Crystal & System & Theory & Remark & Vacancy-hop activation energy relative to Ru self-diffusion (migration barrier difference minus binding energy) [eV] \\
\hline
Li_Ru in a-Ru$_{80}$P$_{20}$ & averaged over sites & PBEsol on r2SCAN geometries & the same calculation in r2SCAN missed its lab check; a learned potential made the glass; only 2 sites gave a value; sites were chosen for an easy hop of the host's atom & -0.98 \\